Computed values

*SiH2OC(CF3)(CHC(CF3)(O)) dissociation to *hfac + *SiH2 on Cu(111) (hfac: hexafluoroacetylacetonate) was studied in rev-vdW-DF2, where its O–Si distance in the transition state, breaking bond equals 2.69 Å, its magnitude of the imaginary frequency at the transition state in the rigid-slab approximation equals 32 1/cm, its net Bader charge on the adsorbate in the activated complex equals -0.57 e and its E_ZPE(TS) − E_ZPE(IS) equals -0.05 eV.
the cleavage of adsorbed SiClOCH(CH2N(CH3)2)(CH3) into surface-bound 1-dimethylamino-2-propoxide and SiCl on the silicon-terminated (111) face of NiSi2 (dmap: 1-dimethylamino-2-propoxide) was studied in rev-vdW-DF2, where its O–Si distance in the transition state, breaking bond equals 2.43 Å, its magnitude of the imaginary frequency at the transition state in the rigid-slab approximation equals 128 1/cm, its net Bader charge on the adsorbate in the activated complex equals -0.80 e and its E_ZPE(TS) − E_ZPE(IS) equals -0.01 eV.
SiCl3OC(CH3)(CHC(CH3)(O))* → acac* + SiCl3* on the Ru/Si-terminated (110) surface of CsCl-type RuSi (acac: acetylacetonate) was studied in rev-vdW-DF2 (remark: DFT didn't follow the whole path), where its O–Si distance in the transition state, breaking bond equals 1.71 Å, its magnitude of the imaginary frequency at the transition state in the rigid-slab approximation equals 117 1/cm, its net Bader charge on the adsorbate in the activated complex equals -1.31 e and its E_ZPE(TS) − E_ZPE(IS) equals -0.05 eV.
the elementary step *SiIOC(CH3)(CHC(CH3)(O)) → *acac + *SiI over CoSi2(111) (Si-terminated) (acac: acetylacetonate) was studied in rev-vdW-DF2, where its O–Si distance in the transition state, breaking bond equals 2.68 Å, its magnitude of the imaginary frequency at the transition state in the rigid-slab approximation equals 82 1/cm, its net Bader charge on the adsorbate in the activated complex equals -1.57 e and its E_ZPE(TS) − E_ZPE(IS) equals -0.04 eV.
Within rev-vdW-DF2, the surface reaction SiHOH_ads → OH_ads + SiH_ads over Ru(10-11) is found to have an O–Si distance in the transition state, breaking bond of 1.93 Å, a magnitude of the imaginary frequency at the transition state in the rigid-slab approximation of 75 1/cm, a net Bader charge on the adsorbate in the activated complex of 0.06 e and an E_ZPE(TS) − E_ZPE(IS) of 0.01 eV.
Within rev-vdW-DF2, the surface reaction SiH3OC(CH3)(CHC(CH3)(O))_ads → acac_ads + SiH3_ads on Mo(110) (acac: acetylacetonate) (remark: it probably has a faster way to split) is found to have an O–Si distance in the transition state, breaking bond of 2.23 Å, a magnitude of the imaginary frequency at the transition state in the rigid-slab approximation of 135 1/cm, a net Bader charge on the adsorbate in the activated complex of -1.95 e and an E_ZPE(TS) − E_ZPE(IS) of -0.05 eV.
Within rev-vdW-DF2, the reaction SiOC(CF3)(CHC(CF3)(O))* → hfac* + Si* on Rh(111) (hfac: hexafluoroacetylacetonate) is found to have an O–Si distance in the transition state, breaking bond of 2.56 Å, a magnitude of the imaginary frequency at the transition state in the rigid-slab approximation of 86 1/cm, a net Bader charge on the adsorbate in the activated complex of -0.25 e and an E_ZPE(TS) − E_ZPE(IS) of -0.03 eV.
Within rev-vdW-DF2, the reaction SiOC(CH3)(CHC(CH3)(O))* → acac* + Si* on Si-terminated IrSi(011) (axes b < a < c) (acac: acetylacetonate) is found to have an O–Si distance in the transition state, breaking bond of 2.88 Å, a magnitude of the imaginary frequency at the transition state in the rigid-slab approximation of 40 1/cm, a net Bader charge on the adsorbate in the activated complex of -0.14 e and an E_ZPE(TS) − E_ZPE(IS) of -0.04 eV.
the *Si(CH3)2(OC(CH3)(CHC(CH3)(O))) → *acac + *Si(CH3)2 step on nickel (111) (acac: acetylacetonate) was studied in rev-vdW-DF2, where its O–Si distance in the transition state, breaking bond equals 2.49 Å, its magnitude of the imaginary frequency at the transition state in the rigid-slab approximation equals 90 1/cm, its net Bader charge on the adsorbate in the activated complex equals -0.48 e and its E_ZPE(TS) − E_ZPE(IS) equals -0.05 eV.
Within rev-vdW-DF2, the reaction SiO* → O* + Si* on Si-terminated hexagonal MoSi2(10-11) is found to have an O–Si distance in the transition state, breaking bond of 2.59 Å, a magnitude of the imaginary frequency at the transition state in the rigid-slab approximation of 133 1/cm, a net Bader charge on the adsorbate in the activated complex of -1.16 e and an E_ZPE(TS) − E_ZPE(IS) of -0.01 eV.
SiO* + * → O* + Si* on Al/Co-terminated CoAl(110), with * a surface site was studied in rev-vdW-DF2, where its O–Si distance in the transition state, breaking bond equals 2.60 Å, its magnitude of the imaginary frequency at the transition state in the rigid-slab approximation equals 155 1/cm, its net Bader charge on the adsorbate in the activated complex equals -1.29 e and its E_ZPE(TS) − E_ZPE(IS) equals -0.02 eV.
O–Si bond scission of SiO* to O* + Si* over the Al termination of RuAl(100) was studied in rev-vdW-DF2, where its O–Si distance in the transition state, breaking bond equals 3.10 Å, its magnitude of the imaginary frequency at the transition state in the rigid-slab approximation equals 112 1/cm, its net Bader charge on the adsorbate in the activated complex equals -2.52 e and its E_ZPE(TS) − E_ZPE(IS) equals -0.02 eV.
Within rev-vdW-DF2, SiOC(CH3)(CHC(CH3)(O))* → acac* + Si* on the Co(0001) surface (acac: acetylacetonate) is found to have an O–Si distance in the transition state, breaking bond of 2.15 Å, a magnitude of the imaginary frequency at the transition state in the rigid-slab approximation of 56 1/cm, a net Bader charge on the adsorbate in the activated complex of -0.73 e and an E_ZPE(TS) − E_ZPE(IS) of -0.05 eV.
Within rev-vdW-DF2, SiCl3OH* → SiCl3* + OH* on Si-terminated Mo3Si(110) (remark: the barrier may be too low, as DFT didn't follow the whole path; DFT didn't follow the whole path) is found to have an O–Si distance in the transition state, breaking bond of 2.38 Å, a magnitude of the imaginary frequency at the transition state in the rigid-slab approximation of 95 1/cm, a net Bader charge on the adsorbate in the activated complex of -0.89 e and an E_ZPE(TS) − E_ZPE(IS) of -0.02 eV.
Within rev-vdW-DF2, the decomposition of chemisorbed or physisorbed OSiO to surface-bound SiO and O on Al/Sc-terminated Al3Sc(111) is found to have an O–Si distance in the transition state, breaking bond of 2.37 Å, a magnitude of the imaginary frequency at the transition state in the rigid-slab approximation of 124 1/cm, a net Bader charge on the adsorbate in the activated complex of -2.62 e and an E_ZPE(TS) − E_ZPE(IS) of 0.00 eV.
Within rev-vdW-DF2, the reaction SiH2OC(CH3)(CHC(CH3)(O))* → acac* + SiH2* on Ir(211) (acac: acetylacetonate) (remark: the saddle has no imaginary mode on a rigid slab; the barrier may be too low, as DFT didn't follow the whole path) is found to have an O–Si distance in the transition state, breaking bond of 2.29 Å, a net Bader charge on the adsorbate in the activated complex of 0.24 e and an E_ZPE(TS) − E_ZPE(IS) of -0.05 eV.